Computed values

Formula & Space group & Theory & Remark & Hole effective mass m$_h$* harmonically averaged over directions [m_e] \\
\hline
Sc2GeSiO7 & Cm & PBEsol & doubtful & 2.755 \\